Q: What does LDA give for O1 Se3 Zn2 (space group Pn-3m, No. 224) (remark: doubtful: the cell and its end members may not have kept one structure)?
A: The enthalpy of mixing ΔH$_{mix}$ from the Fm-3m end members ZnO$_{2}$ and ZnSe$_{2}$ is 165.8 meV/atom.